At the HSE06+D3 level, Sc₂GaAlS₆ [R3m] shows a calculated bandgap energy of 2.49 eV.
According to r²SCAN+rVV10, Mn₂Ga₃Se₆ [C2/m] has an average volume per atom of 24.4 A^3/atom.